We ran DFT-r2SCAN on the S–Zn complex (S_O–Zn_Ga) in beta-gallia [#12] and found that its transition level ε(1+/3+) measured from the VBM is 0.79 eV and its transition level ε(1-/1+) measured from the VBM is 1.05 eV. When a Ca vacancy defect in Ca1 Ge2 Mg1 O6 [#15] (growth conditions giving the lowest defect formation energy) is calculated with r2SCAN with HSE06 band edges, the ΔH_f (E_F = E_VBM + E_g/2) is 2.03 eV. We ran DFT-r2SCAN on the (10-10) surface of Pr5Sn3 [P63/mcm] (ending in PrSn over Pr and, on the other side, ending in Pr over Pr and Sn) and found that its average surface energy is 0.93 J m-2 and its mean tensile surface stress averaged over in-plane directions is 0.7 N/m. We ran DFT-r2SCAN on the (201) surface of Bi2MgO6 [P42/mnm] (ending in O over Bi, O, O and Mg) and found that its out-of-plane displacement of outer oxygen atoms (positive away from the slab centre) is 0.10 Å. We ran r2SCAN with HSE06 band edges on Bi on the Si site in α-quartz silicon dioxide [#154] (growth conditions giving the lowest defect formation energy) and found that its ΔE_f(q = 0) with the Fermi energy at the VBM is 2.92 eV and its ΔE_f(q = -1) with the Fermi energy at the VBM is 6.82 eV. We ran DFT-HSE06 on a disordered solid solution of LaGa₀.₂₅Cu₀.₇₅O₃ [#167] and found that its calculated band-gap energy is 1.8 eV. When the (001) surface plane of In2 O6 Sr3 [#139] (top layer O, then Sr) is calculated with DFT-r2SCAN, the surface energy γ is 0.9 J m-2. When the (01-15) surface plane of Ga2 La2 Te1 [#166] (top layer Ga, then La) is calculated with r2SCAN+rVV10, the mean of the two principal surface stresses (tension positive) is 0.8 N/m.